First-principles data

| crystal | case | method | remark | initial-state Ga 1s binding-energy shift (relative to its element's mean in the defect-free film) [eV] | initial-state Ga 1s binding-energy shift (relative to the same atom without the defect) [eV] |
|---|---|---|---|---|---|
| amorphous InGaZnO4 | Ga atom (bonded to 5 O; 3.59 Å from the defect) at an O vacancy holding one H (charge +1; as H on metal; the missing O was bonded to 3 In and 1 Zn; nearest metals In at 2.1 Å, In at 2.3 Å, In at 2.4 Å, Zn at 2.4 Å and Zn at 3.0 Å) | DFT-r2SCAN | not checked against measurements; a learned potential made the glass; without the cell's charged background, about 0.2 eV higher per unit of positive charge; with the core hole its sign may differ | -0.10 | -0.01 |